{"formula": "L12 scandium trialuminide", "sg": "Pm-3m, No. 221", "case": "substitutional Ti impurity at the Al site", "xc": "DFT (PBEsol)", "remark": "not checked against measurements", "rate of change of the formation energy with uniaxial-stress tensile strain along [100], highest value over orientations [meV/%]": -7}